Li4Al3Si3O12Cl [P-43n] / DFT (r2SCAN) / highest phonon frequency 1052 cm-1 / highest longitudinal phonon frequency at gamma 1052 cm-1 / mean phonon frequency 481 cm-1 / Debye temperature of the mean phonon frequency 923 K / widest phonon gap 119 cm-1 / zero point energy 89.4 meV/atom
alpha-LaSc3(BO3)4 / DFT (r2SCAN) / highest phonon frequency 1426 cm-1 / highest longitudinal phonon frequency at gamma 1426 cm-1 / mean phonon frequency 521 cm-1 / Debye temperature of the mean phonon frequency 999 K / widest phonon gap 209 cm-1 / zero point energy 96.8 meV/atom
Mo2BC [Cmcm] / DFT (r2SCAN) / highest phonon frequency 779 cm-1 / mean phonon frequency 390 cm-1 / Debye temperature of the mean phonon frequency 748 K / widest phonon gap 56 cm-1 / zero point energy 72.5 meV/atom / isochoric specific heat at 298 K 0.339 J/(g K) [experiment: Debye temperature 529 K (orthorhombic, polycrystal, calorimetric, computed per mole of Mo atoms, not per all atoms)]
Sm3MnGaS7 [P63] / DFT (r2SCAN) / highest phonon frequency 393 cm-1 / highest longitudinal phonon frequency at gamma 393 cm-1 / mean phonon frequency 193 cm-1 / Debye temperature of the mean phonon frequency 370 K / widest phonon gap 46 cm-1 / zero point energy 35.8 meV/atom
half-Heusler NbIrSn / DFT (r2SCAN) / highest phonon frequency 246 cm-1 / highest longitudinal phonon frequency at gamma 239 cm-1 / mean phonon frequency 166 cm-1 / Debye temperature of the mean phonon frequency 319 K / widest phonon gap 0 cm-1 / zero point energy 31.0 meV/atom
BaYCuSe3 [Cmcm] / r2SCAN+rVV10 / highest phonon frequency 244 cm-1 / highest longitudinal phonon frequency at gamma 244 cm-1 / mean phonon frequency 127 cm-1 / Debye temperature of the mean phonon frequency 244 K / widest phonon gap 0 cm-1 / zero point energy 23.7 meV/atom
AgInSeS [Cc] / r2SCAN+rVV10 / highest phonon frequency 335 cm-1 / highest longitudinal phonon frequency at gamma 335 cm-1 / mean phonon frequency 148 cm-1 / Debye temperature of the mean phonon frequency 284 K / widest phonon gap 40 cm-1 / zero point energy 27.5 meV/atom
A15 V3Si [Pm-3n] / DFT (r2SCAN) / highest phonon frequency 359 cm-1 / mean phonon frequency 236 cm-1 / Debye temperature of the mean phonon frequency 453 K / widest phonon gap 51 cm-1 / zero point energy 44.0 meV/atom / isochoric specific heat at 298 K 0.492 J/(g K) [experiment: Debye temperature 500 K (A15, 293 K, calorimetric)]
Ba4Sb2O9 [P63/m] / DFT (r2SCAN) / highest phonon frequency 728 cm-1
AuTaS2 [P-6m2] / DFT (r2SCAN) (remark: may be too low, without LO-TO splitting) / highest phonon frequency 460 cm-1
TlHgAsS3 [Cmce] / r2SCAN+rVV10 / highest phonon frequency 383 cm-1 / mean phonon frequency 155 cm-1 / Debye temperature of the mean phonon frequency 297 K / widest phonon gap 34 cm-1 / zero point energy 28.8 meV/atom / isochoric specific heat at 298 K 0.243 J/(g K)
YRh3Si2 [Imma] / DFT (r2SCAN) / highest phonon frequency 478 cm-1 / mean phonon frequency 218 cm-1 / Debye temperature of the mean phonon frequency 418 K / widest phonon gap 13 cm-1 / zero point energy 40.5 meV/atom / isochoric specific heat at 298 K 0.296 J/(g K)
CuPtF6 [Cc] / DFT (r2SCAN) / highest phonon frequency 628 cm-1 / highest longitudinal phonon frequency at gamma 628 cm-1 / mean phonon frequency 301 cm-1 / Debye temperature of the mean phonon frequency 577 K / widest phonon gap 87 cm-1 / zero point energy 55.9 meV/atom
NaFeO2 [Pna21] / r2SCAN+U / highest phonon frequency 735 cm-1 / highest longitudinal phonon frequency at gamma 735 cm-1 / mean phonon frequency 327 cm-1 / Debye temperature of the mean phonon frequency 628 K / widest phonon gap 82 cm-1 / zero point energy 60.9 meV/atom
BaCo(PO4)2 [R-3] / r2SCAN+U / highest phonon frequency 1110 cm-1 / mean phonon frequency 477 cm-1 / Debye temperature of the mean phonon frequency 916 K / widest phonon gap 263 cm-1 / zero point energy 88.8 meV/atom / isochoric specific heat at 298 K 0.510 J/(g K)
Li2ZnI4 [Pnma] / r2SCAN+rVV10 / highest phonon frequency 281 cm-1 / highest longitudinal phonon frequency at gamma 281 cm-1 / mean phonon frequency 117 cm-1 / Debye temperature of the mean phonon frequency 224 K / widest phonon gap 31 cm-1 / zero point energy 21.7 meV/atom
Sr3FeN3 [P63/m] / DFT (r2SCAN) (remark: may be too low, without LO-TO splitting) / highest phonon frequency 760 cm-1
Cu3CrS4 [P-43m] / DFT (r2SCAN) / highest phonon frequency 432 cm-1 / mean phonon frequency 223 cm-1 / Debye temperature of the mean phonon frequency 429 K / widest phonon gap 56 cm-1 / zero point energy 41.6 meV/atom / isochoric specific heat at 298 K 0.479 J/(g K)
LiSO3F [C2/m] / r2SCAN+rVV10 / highest phonon frequency 1413 cm-1 / highest longitudinal phonon frequency at gamma 1413 cm-1 / mean phonon frequency 495 cm-1 / Debye temperature of the mean phonon frequency 950 K / widest phonon gap 252 cm-1 / zero point energy 92.1 meV/atom
SrBe3O4 [P-62c] / DFT (r2SCAN) / highest phonon frequency 1109 cm-1 / highest longitudinal phonon frequency at gamma 1109 cm-1 / mean phonon frequency 526 cm-1 / Debye temperature of the mean phonon frequency 1010 K / widest phonon gap 10 cm-1 / zero point energy 97.9 meV/atom
SrCoIrO6 [P312] / r2SCAN+U (remark: may be too low, without LO-TO splitting) / highest phonon frequency 738 cm-1
Cu2Sb-type MnFeAs / DFT (r2SCAN) / highest phonon frequency 284 cm-1 / mean phonon frequency 173 cm-1 / Debye temperature of the mean phonon frequency 333 K / widest phonon gap 0 cm-1 / zero point energy 32.2 meV/atom / isochoric specific heat at 298 K 0.378 J/(g K)
Sr2MnGe2O7 [P-421m] / r2SCAN+U / highest phonon frequency 865 cm-1 / highest longitudinal phonon frequency at gamma 865 cm-1 / mean phonon frequency 337 cm-1 / Debye temperature of the mean phonon frequency 646 K / widest phonon gap 164 cm-1 / zero point energy 62.6 meV/atom
NiAs-type AlP [P63/mmc] / DFT (r2SCAN) / highest phonon frequency 458 cm-1 / mean phonon frequency 257 cm-1 / Debye temperature of the mean phonon frequency 492 K / widest phonon gap 0 cm-1 / zero point energy 47.7 meV/atom / isochoric specific heat at 298 K 0.751 J/(g K) [experiment: AlP (F-43m): Debye temperature 687 K (300 K)]
CaY2ZrO6 [R3] / DFT (r2SCAN) / highest phonon frequency 658 cm-1 / highest longitudinal phonon frequency at gamma 658 cm-1 / mean phonon frequency 325 cm-1 / Debye temperature of the mean phonon frequency 623 K / widest phonon gap 21 cm-1 / zero point energy 60.4 meV/atom
InPO4 [I41/amd] / DFT (r2SCAN) / highest phonon frequency 1182 cm-1 / highest longitudinal phonon frequency at gamma 1182 cm-1 / mean phonon frequency 474 cm-1 / Debye temperature of the mean phonon frequency 910 K / widest phonon gap 287 cm-1 / zero point energy 88.2 meV/atom
ErMnO3 [Pnma] / r2SCAN+U / highest phonon frequency 670 cm-1 / highest longitudinal phonon frequency at gamma 670 cm-1 / mean phonon frequency 339 cm-1 / Debye temperature of the mean phonon frequency 651 K / widest phonon gap 0 cm-1 / zero point energy 63.1 meV/atom
FrAuSiS3 [C2/m] / r2SCAN+rVV10 / highest phonon frequency 599 cm-1 / highest longitudinal phonon frequency at gamma 599 cm-1 / mean phonon frequency 215 cm-1 / Debye temperature of the mean phonon frequency 412 K / widest phonon gap 69 cm-1 / zero point energy 39.9 meV/atom
KAg3Mn(CN)6 [P312] / DFT (r2SCAN) / highest phonon frequency 2212 cm-1 / mean phonon frequency 442 cm-1 / Debye temperature of the mean phonon frequency 848 K / widest phonon gap 1746 cm-1 / zero point energy 82.2 meV/atom / isochoric specific heat at 298 K 0.586 J/(g K)
CaMg(AsO4)F [C2/c] / DFT (r2SCAN) / highest phonon frequency 893 cm-1 / highest longitudinal phonon frequency at gamma 893 cm-1 / mean phonon frequency 381 cm-1 / Debye temperature of the mean phonon frequency 730 K / widest phonon gap 173 cm-1 / zero point energy 70.8 meV/atom
InGa3Sb4 [P-43m] / r2SCAN+rVV10 (remark: may be too low, without LO-TO splitting) / highest phonon frequency 221 cm-1
CuF3 [Im-3] / DFT (r2SCAN) / highest phonon frequency 612 cm-1 / highest longitudinal phonon frequency at gamma 612 cm-1 / mean phonon frequency 307 cm-1 / Debye temperature of the mean phonon frequency 588 K / widest phonon gap 60 cm-1 / zero point energy 57.0 meV/atom